Calculated properties

[DFT-HSE06] SiO2/4H-SiC(1-100), added C atom (bonded to 3 C at 1.48 to 1.56 Å; 1.0 Å into the 4H-SiC from the interface) at interstitial C (charge -1; spin moment 1 μB; 0.9 Å into the 4H-SiC from the interface) in a stack (remark: one small model of the interface; includes a wider rearrangement of the stack; atoms move off their sites): ground-state intrinsic atomic orbital charge q_IAO of C = -0.05 e